Calculated properties

Ba2CoB2O6 (C2/m), (100) surface, 8.3 Å film
functional: hybrid DFT (HSE06)
remark: not the ground state
ionization potential (IP): 4.65 eV

RhGaSe3, sheet
functional: DFT (PBEsol)
ionization potential (IP): 5.51 eV

Hf4S5SeTe2 (Pm), sheet, 1 layer
functional: r²SCAN+D3(BJ)
ionization potential (IP): 5.17 eV

(100) SrTeF6 surface (C2/m, #12), 8.9 Å film
functional: DFT-LDA
ionization potential (IP): 7.79 eV

CaMnCl4 (P2/m, #10), sheet, 1 layer
functional: DFT-LDA
ionization potential (IP): 6.83 eV

(11-20) KAgF6 surface (R-3m, #166), 11.5 Å film
functional: hybrid DFT (HSE06)
ionization potential (IP): 11.39 eV

AgSbS2 (Pnma), (100) surface, 6.2 Å film
functional: DFT (r2SCAN)
ionization potential (IP): 5.63 eV

scandium sesquitelluride (Sc2Te3) (Immm, #71), (010) slab, 14.4 Å film
functional: DFT (PBEsol)
ionization potential (IP): 4.87 eV

(100) In2GaAs2Sb surface (I-4m2, #119), 4.3 Å film
functional: DFT (r2SCAN)
ionization potential (IP): 4.91 eV

(010) SbAlTe3 surface (P21/m, #11), 6.1 Å film
functional: EV93
ionization potential (IP): 5.02 eV

TlCO2H (Pnna), (001) surface, 8.7 Å film
functional: GAM
ionization potential (IP): 6.10 eV

SiAsS (P-1, #2), sheet, 2 layers
functional: DFT-LDA
ionization potential (IP): 5.57 eV

In3Al2AsSb4 (I-4m2), (100) surface, 8.9 Å film
functional: SCAN+rVV10
ionization potential (IP): 4.71 eV

(010) GaAl2P2Sb surface (Cm, #8), 8.0 Å film
functional: r²SCAN-L
ionization potential (IP): 5.45 eV

(010) Ba2SrIn2As4 surface (C2/m, #12), 6.5 Å film
functional: DFT-LDA
ionization potential (IP): 3.16 eV

(100) In2GaAs3 surface (Cmc21, #36), 12.3 Å film
functional: r²SCAN+D3(BJ)
ionization potential (IP): 5.15 eV